crystal	symmetry	functional	net magnetization [μB/atom]
Ti6C2N	C2/m	r2SCAN	0.1
Ir3S8	R-3	r2SCAN	0.0
spinel MgSc₂Se₄	Fd-3m	r2SCAN	0.0
Heusler Ru₂MnGa	-	r2SCAN	0.0
AuAsS	Pca2₁	rev-vdW-DF2	0.0
Zr₈Sn	Cmcm	r2SCAN	0.0
WMoB2	Amm2	r2SCAN	0.0
NaCl-type LiBr	-	r2SCAN+rVV10	0.0
pyrite-type CdSe₂	-	r2SCAN	0.0
NbV₃O₈	Amm2	HSE06	0.3
Sr₂ScCrAsO₃	P4/nmm	r2SCAN	0.0
TlSrBr₃	Cmcm	rev-vdW-DF2	0.0